{"compound": "In2ZnGeN4", "space_group": "I-4", "system": "point defect O_N", "method": "derived from HSE06, and from a hydrogen-like model (on r²SCAN+rVV10's band mass), and from the study of a defect (r²SCAN+rVV10, against HSE06's band edges)", "E_f(ionized donor, E_F = E_CBM) [eV]": 0.27}
{"compound": "sodium silver chloride NaAgCl2", "space_group": "R-3m", "system": "point defect Cd_Ag", "method": "derived from HSE06, and from the study of a defect (r²SCAN, against HSE06's band edges, with one trapped carrier's self-interaction removed)", "E_f(ionized donor, E_F = E_CBM) [eV]": 2.73}
{"compound": "Zn5In2Sn5N12", "space_group": "Pc", "system": "O on N's site", "method": "derived from HSE06, and from a hydrogen-like model (on r²SCAN+rVV10's band mass), and from the study of a defect (r²SCAN+rVV10, against HSE06's band edges)", "E_f(ionized donor, E_F = E_CBM) [eV]": 0.18}
{"compound": "ScSrBaO3Cl", "space_group": "P-42_1m", "system": "point defect Zr_Sc", "method": "derived from HSE06, and from the study of a defect (r²SCAN, against HSE06's band edges, with one trapped carrier's self-interaction removed)", "E_f(ionized donor, E_F = E_CBM) [eV]": 1.47}
{"compound": "Ga5Cd10Cu4LiS20", "space_group": "I-4", "system": "point defect In_Cd", "method": "derived from HSE06, and from the study of a defect (r²SCAN, against HSE06's band edges, with one trapped carrier's self-interaction removed)", "E_f(ionized donor, E_F = E_CBM) [eV]": 0.93}
{"compound": "Cd4Se3S", "space_group": "Pmn2_1", "system": "point defect Br_Se", "method": "derived from HSE06, and from a hydrogen-like model (on r²SCAN's band mass), and from the study of a defect (r²SCAN, against HSE06's band edges)", "E_f(ionized donor, E_F = E_CBM) [eV]": 0.49}
{"compound": "Ge5Si67As6", "space_group": "Cm", "system": "point defect P_Si", "method": "derived from HSE06, and from a hydrogen-like model (on r²SCAN's band mass), and from the study of a defect (r²SCAN, against HSE06's band edges)", "E_f(ionized donor, E_F = E_CBM) [eV]": -0.46}
{"compound": "zinc indium tin nitride ZnIn2SnN4", "space_group": "Pmn2_1", "system": "point defect O_N", "method": "derived from HSE06, and from a hydrogen-like model (on r²SCAN+rVV10's band mass), and from the study of a defect (r²SCAN+rVV10, against HSE06's band edges)", "E_f(ionized donor, E_F = E_CBM) [eV]": -0.07}
{"compound": "In2SeS2", "space_group": "R3m", "system": "point defect Cl_S", "method": "derived from HSE06, and from a hydrogen-like model (on r²SCAN+rVV10's band mass), and from the study of a defect (r²SCAN+rVV10, against HSE06's band edges)", "E_f(ionized donor, E_F = E_CBM) [eV]": 0.56}
{"compound": "silver titanium tin sulfide Ag12Ti5SnS18", "space_group": "P2_1", "system": "point defect Cl_S", "method": "derived from HSE06, and from the study of a defect (r²SCAN+rVV10, against HSE06's band edges)", "E_f(ionized donor, E_F = E_CBM) [eV]": 0.82}
{"compound": "silver zinc indium selenide AgZnInSe3", "space_group": "Cm", "system": "point defect Br_Se", "method": "derived from HSE06, and from a hydrogen-like model (on r²SCAN+rVV10's band mass), and from the study of a defect (r²SCAN+rVV10, against HSE06's band edges)", "E_f(ionized donor, E_F = E_CBM) [eV]": 1.00}
{"compound": "barium carbide Ba2C3", "space_group": "C2/m", "system": "point defect N_C", "method": "derived from HSE06, and from a hydrogen-like model (on r²SCAN+rVV10's band mass), and from the study of a defect (r²SCAN+rVV10, against HSE06's band edges)", "E_f(ionized donor, E_F = E_CBM) [eV]": 0.18}